Simulation summary

## clean Mo(110), surface Mo atom (bonded to H and 10 Mo, and to C and Si of the adsorbate; 0.1 Å above the adsorbate-free surface's top heavy atom; one of 2 alike) beside the adsorbed product of the step SiHMe3 → SiMe3* + H*, coverage 0.89 × 10¹⁴ cm⁻²
r²SCAN ΔSCF on r²SCAN+rVV10 geometries results
remark: its lab check passed, but had no case like this; the product may have lower forms
BE(Mo 3d5/2) relative to the Fermi edge with single-line experimental calibration: 227.82 eV
ΔEB(Mo 3d5/2) relative to the substrate line: -0.07 eV
initial-state part of BE(Mo 3d5/2) − BE(substrate Mo 3d5/2): 0.05 eV
Mo 3d5/2 final-state shift vs. the substrate line: -0.12 eV